Computed values

crystal  symmetry  case  functional  remark  result  experiment
Hg4BeSe5  I-4  -  HSE06  -  calculated minimum direct band gap 0.61 eV  -
KRhGa2  P4/nmm  -  r²SCAN+rVV10  -  incompressibility 20 GPa  -
ZnBeSe2  I-42d  -  a search for surface states (r²SCAN+rVV10)  may differ on a face or cut of like energy  calculated total in-gap energy width of surface states 0.12 eV; calculated intrusion of filled surface bands into the bulk gap 0.00 eV; calculated extent of unoccupied surface states into the band gap 0.12 eV  -
Zr3Co39Ga38  P4  -  r²SCAN  the magnetic order is undecided  net magnetization 0.00 Bohr magnetons per atom  -
Lu27In7ZrN35H  P1  -  r²SCAN  -  crystallographic density Dx 11.01 g cm⁻³; cohesive energy 5.95 eV atom⁻¹  -
Cs2SnTe4  C2/c  -  r²SCAN+rVV10  -  crystallographic density Dx 4.59 g cm⁻³; cohesive energy 2.87 eV atom⁻¹  Cs2SnTe4 (orthorhombic): density 5.04 g/cm³ (single crystal, calculated from lattice parameters, X-ray)
Ca3C18F2  Cm  -  r²SCAN+rVV10  with most of the surface rearranged  elongation of the equilibrium crystal shape 1.11; flatness of the equilibrium crystal shape 5.03; area fraction of the dominant facet family in the Wulff shape 46 %; ⟨γ⟩_Wulff 0.74 J/m^2; 5 nm particle formation energy -0.456 eV atom⁻¹; Wulff shape sphericity Ψ 0.58  -
SnGe25Si14  P-4  (120) surface  r²SCAN  -  surface energy per unit area 1.35 J/m^2  -